LaBaF5 (C2/c, monoclinic) / DFT-PBEsol / volume per atom: 16 Å3/atom